Computed values

- Pb₂Br₃F (#12): r2SCAN+rVV10 electron occupation of the 6s subshell per lead atom 2.0, centroid of the occupied Pb 6s PDOS (E_VBM = 0) -6.21 eV, electron occupation of the 6p subshell per lead atom 1.0, centroid of the occupied Pb 6p PDOS (E_VBM = 0) -2.70 eV, electron occupation of the 4p subshell per bromine atom 5.4, centroid of the occupied Br 4p PDOS (E_VBM = 0) -1.56 eV